Crystal & Case & Method & Remark & Result \\
\hline
the gas-phase protolysis CoCp(CO)2 + CH3OH → Co(CH3O)(CO)2 + CpH & - & ωB97M-V//ωB97X-D3(BJ) & this method missed its lab check on transition metals' reaction enthalpies & heat of reaction ΔH at 298 K 132.6 kJ/mol; reaction Gibbs free energy (T = 100 °C, p = 1 bar) 110.8 kJ/mol; reaction Gibbs free energy (T = 200 °C, p = 1 bar) 105.6 kJ/mol; reaction Gibbs free energy (T = 300 °C, p = 1 bar) 100.5 kJ/mol; reaction Gibbs free energy (T = 400 °C, p = 1 bar) 95.5 kJ/mol \\
the gas-phase reaction GaCp3 + H2O → GaCp2(OH) + CpH & - & CCSD(T)//PBE0-D3(BJ) & not checked against measurements & heat of reaction at 298 K (ΔH, negative if exothermic) -11.2 kJ/mol \\
gas-phase reaction TaCl4(OiPr) → TaHCl4 + Me2CO & - & ωB97M(2)//PBE0-D3(BJ) & not checked against measurements & heat of reaction at 298 K (ΔH, negative if exothermic) 214.5 kJ/mol \\
gas-phase reaction Ru(cymene)(tmm) → Ru(tmm) + cymene & cymene: p-cymene, tmm: trimethylenemethane & RPBE//PBE0-D3(BJ) & not checked against measurements & ΔH_rxn at 298 K 223.1 kJ/mol \\
gas-phase reaction W(NEt2)6 → WH(NEt2)5 + EtN=CHMe & - & ωB97M-V//PBE0-D3(BJ) & not checked against measurements & heat of reaction at 298 K (ΔH, negative if exothermic) 84.3 kJ/mol; reaction Gibbs free energy at 298 K and 1 bar 13 kJ/mol; reaction Gibbs free energy at 500 K and 1 bar -36 kJ/mol; reaction Gibbs free energy at 700 K and 1 bar -84 kJ/mol \\
gas-phase reaction GeH3(NiPr2) → GeH3(NHiPr) + propene & - & PBE0-D3(BJ) & not checked against measurements & heat of reaction at 298 K (ΔH, negative if exothermic) 70.0 kJ/mol; ΔrS(298 K, 1 bar) 187 J/(mol K) \\
gas-phase reaction ZnCl(NHMe) → ZnHCl + HN=CH2 & - & ωB97M(2)//PBE0-D3(BJ) & not checked against measurements & heat of reaction at 298 K (ΔH, negative if exothermic) 106.0 kJ/mol \\
gas-phase silylation reaction ZrCl₄ + SiHCl₃ → Zr(SiCl₃)Cl₃ + HCl & - & CCSD(T)//ωB97X-D3(BJ) & not checked against measurements & heat of reaction ΔH at 298 K 190.2 kJ/mol \\
gas-phase reaction TiF4 + NH3 → TiF3(NH2) + HF & - & CCSD(T)//PBE0-D3(BJ) & not checked against measurements & heat of reaction at 298 K (ΔH, negative if exothermic) 84.9 kJ/mol \\
gas-phase reaction HN(CH3)2 + Si(OCH3)(OSiH3)3 → CH3OH + Si(OSiH3)3(N(CH3)2) & second reactant: a molecular model of a methoxy group; surface modeled: silica & ωB97M-V//ωB97X-D3(BJ) & not checked against measurements & heat of reaction ΔH at 298 K 44.0 kJ/mol; reaction Gibbs free energy (T = 100 °C, p = 1 bar) 48.3 kJ/mol; reaction Gibbs free energy (T = 200 °C, p = 1 bar) 49.0 kJ/mol; reaction Gibbs free energy (T = 300 °C, p = 1 bar) 49.6 kJ/mol; reaction Gibbs free energy (T = 400 °C, p = 1 bar) 50.1 kJ/mol \\
the gas-phase insertion RhCl(CO)2 + SiF2 → Rh(SiClF2)(CO)2 & - & ωB97M-V//ωB97X-D3(BJ) & this method missed its lab check on transition metals' reaction enthalpies & heat of reaction ΔH at 298 K -219.4 kJ/mol; reaction Gibbs free energy (T = 100 °C, p = 1 bar) -157.6 kJ/mol; reaction Gibbs free energy (T = 200 °C, p = 1 bar) -140.6 kJ/mol; reaction Gibbs free energy (T = 300 °C, p = 1 bar) -123.8 kJ/mol; reaction Gibbs free energy (T = 400 °C, p = 1 bar) -107.1 kJ/mol \\
gas-phase reaction AlH(CH3)Cl → Al(CH3)Cl + H & - & ωB97M-V//PBE0-D3(BJ) & not checked against measurements & ΔH_rxn at 298 K 357.7 kJ/mol \\
gas-phase reaction SiMe3(NHMe) → SiHMe3 + HN=CH2 & - & r2SCAN-D4//PBE0-D3(BJ) & not checked against measurements & heat of reaction at 298 K (ΔH, negative if exothermic) 167.7 kJ/mol \\
gas-phase reaction AlHBr2 → AlHBr + Br & - & PBE0-D3(BJ) & not checked against measurements & ΔH_rxn at 298 K 409.7 kJ/mol; entropy change of the reaction at 298 K and 1 bar 134 J/(mol K) \\
the gas-phase reaction BCl2(OiPr) → BCl2(OH) + propene & - & ωB97M(2)//PBE0-D3(BJ) & not checked against measurements & heat of reaction at 298 K (ΔH, negative if exothermic) 72.2 kJ/mol \\
gas-phase reaction Al(OEt)3 + HF → AlF(OEt)2 + EtOH & - & r2SCAN-D4//PBE0-D3(BJ) & not checked against measurements & heat of reaction at 298 K (ΔH, negative if exothermic) -47.1 kJ/mol \\
the gas-phase reaction CH3CH(CH3)OH → CH3C(CH3)OH + H & - & RPBE//PBE0-D3(BJ) & not checked against measurements & ΔH_rxn at 298 K 353.7 kJ/mol \\
the gas-phase reaction ZrF3 → ZrF2 + F & - & rev-vdW-DF2//PBE0-D3(BJ) & not checked against measurements; a ground state's spin is unsure & ΔH_rxn at 298 K 698.6 kJ/mol \\
the gas-phase abstraction HfF4 + CH3 → HfF3 + CH3F & - & PBE0-D3(BJ)//ωB97X-D3(BJ) & the same calculation in ωB97M-V missed its lab check on transition metals' reaction enthalpies; strong spin-orbit coupling is left out & heat of reaction ΔH at 298 K 189.7 kJ/mol \\
gas-phase reaction Si(CH3)3(N(C(CH3)(NCH3))(CH3)) → CH3NC(CH3)NCH2 + SiH(CH3)3 & - & r2SCAN-D4//PBE0-D3(BJ) & not checked against measurements & ΔH_rxn at 298 K 180.0 kJ/mol \\
gas-phase reaction SnH3(iPr) → SnH2 + C3H8 & - & CCSD(T)//PBE0-D3(BJ) & not checked against measurements & heat of reaction at 298 K (ΔH, negative if exothermic) 48.1 kJ/mol \\
vapor-phase ligand metathesis of PtCl₂(CO)₂ with BH₃ giving PtHCl(CO)₂ and BH₂Cl & - & PBE0-D3(BJ)//ωB97X-D3(BJ) & not checked against measurements & heat of reaction ΔH at 298 K -77.6 kJ/mol \\
gas-phase reaction Al(CH3CH(CH2)CH3)3 → Al(CH3CH(CH2)CH3)2(CH3) + CH3CHCH2 & - & PBE0-D3(BJ) & not checked against measurements & ΔH_rxn at 298 K 90.9 kJ/mol; entropy change of the reaction at 298 K and 1 bar 210 J/(mol K) \\
gas-phase reaction HfCpCl3 + Si(NH2)(OSiH3)3 → Hf(NHSi(OSiH3)3)Cl3 + CpH & second reactant: a molecular model of an amino group on oxide; surface modeled: silicon oxynitride & r2SCAN-D4//ωB97X-D3(BJ) & not checked against measurements; the new group bends back onto the metal, which a surface may not allow & heat of reaction ΔH at 298 K 44.9 kJ/mol \\
the gas-phase reaction HfI4 + Si(OH)2(OSiH3)2 → Hf(OSi(OH)(OSiH3)2)I3 + HI & second reactant: a molecular model of a geminal silanol; surface modeled: silica & r2SCAN-D4//ωB97X-D3(BJ) & not checked against measurements; the new group bends back onto the metal, which a surface may not allow & heat of reaction ΔH at 298 K -26.9 kJ/mol \\
gas-phase reaction MoOF4 + Si(OH)2(OSiH3)2 → Mo(OSi(OH)(OSiH3)2)(OH)F4 & second reactant: a molecular model of a geminal silanol; surface modeled: silica & r2SCAN-D4//ωB97X-D3(BJ) & not checked against measurements & heat of reaction ΔH at 298 K -10.0 kJ/mol \\
gas-phase reaction Ga(iBu)3 → GaH(iBu)2 + Me2C=CH2 & - & ωB97M-V//PBE0-D3(BJ) & not checked against measurements & heat of reaction at 298 K (ΔH, negative if exothermic) 98.0 kJ/mol; reaction Gibbs free energy at 298 K and 1 bar 40 kJ/mol; reaction Gibbs free energy at 500 K and 1 bar -1 kJ/mol; reaction Gibbs free energy at 700 K and 1 bar -43 kJ/mol \\
gas-phase abstraction Rh(Me-amd)(CO)2 + OH → Rh(CH3NC(CH2)NCH3)(CO)2 + H2O & Me-amd: N,N'-dimethylacetamidinate & PW6B95-D3(BJ)//ωB97X-D3(BJ) & the same calculation in ωB97M-V missed its lab check on transition metals' reaction enthalpies & heat of reaction ΔH at 298 K -90.0 kJ/mol \\
the gas-phase reaction MoO2Br2 + SiH(OSiH3)3 → MoH(O)(OSi(OSiH3)3)Br2 & second reactant: a molecular model of a hydride; surface modeled: silica & ωB97M-V//ωB97X-D3(BJ) & not checked against measurements & heat of reaction ΔH at 298 K -97.2 kJ/mol; reaction Gibbs free energy (T = 100 °C, p = 1 bar) -24.6 kJ/mol; reaction Gibbs free energy (T = 200 °C, p = 1 bar) -4.7 kJ/mol; reaction Gibbs free energy (T = 300 °C, p = 1 bar) 15.0 kJ/mol; reaction Gibbs free energy (T = 400 °C, p = 1 bar) 34.6 kJ/mol \\
gas-phase ligand exchange Ir(MeCp)(cod) + AlH3 → IrH(cod) + AlH2(MeCp) & cod: 1,5-cyclooctadiene & PBE0-D3(BJ)//ωB97X-D3(BJ) & not checked against measurements & heat of reaction ΔH at 298 K 139.0 kJ/mol \\
RhH(CO)₃ + HCl → RhH₂Cl(CO)₃ (gas phase, oxidative addition) & - & r2SCAN-D4//ωB97X-D3(BJ) & the same calculation in ωB97M-V missed its lab check on transition metals' reaction enthalpies & heat of reaction ΔH at 298 K -37.8 kJ/mol \\
gas-phase reaction Al(dmap)Cl2 → AlHCl2 + CH3N(CH3)CH2C(CH3)O & dmap: 1-dimethylamino-2-propoxide & PBE0-D3(BJ) & not checked against measurements & ΔH_rxn at 298 K 318.7 kJ/mol; entropy change of the reaction at 298 K and 1 bar 210 J/(mol K) \\